Computed values

| Compound | System | Theory | Remark | Result |
|---|---|---|---|---|
| gaseous BF3(OH2) | name: aquatrifluoroboron | PBE0-D3(BJ)//ωB97X-D3(BJ) | not checked against measurements; not a one-electron transition, so may not be a spectrum's first strong band | vertical detachment energy of the anion (weakly bound fragments) 5.71 eV |
| anatase-phase TiO2/SiO2 superlattice with (001) interfaces | 3 and 1 cation planes in turn, stress-free, space group C2, the ideal anatase cell's axes a ≤ b, single domain at 0 K and fixed strain | r2SCAN+rVV10 with PBEsol's Born charges and ε∞ | this method missed its lab check | smallest principal component of the static permittivity tensor 14.0; median eigenvalue of the static permittivity tensor ε_s 19.9; maximum principal static relative permittivity 23.2 |